Compound & Case & Method & Remark & Emission linewidth at 0 K for electron capture by the 0 charge state [eV] \\
\hline
m-HfO$_2$ & Y-vacancy pair (Y$_{\mathrm{Hf}}$–V$_{\mathrm{O}}$), O site with 3 Hf ligands, mean bond length 2.08 Å, net spin moment 1 μB when the charge is 0 and 0 μB when it is -1 & DD-r2SCAN & such values missed their lab check & 0.47 \\